Simulation summary

When LaP₅O₁₄ (lanthanum pentaphosphate) (space group P1) is calculated with r²SCAN, the energy above hull (E_hull) is 7 meV per atom, the energy of cohesion is 5.57 eV per atom and the mass density is 3.09 g/cm3.

We ran r2SCAN + SOC on Ce(IO3)4 (space group P42/n) and found that its spin splitting of the valence band is 0.00 meV, its VB spin-splitting coefficient α is 0.00 eV Å, its CB spin splitting is 0.00 meV and its spin-splitting coefficient αCB is 0.00 eV Å.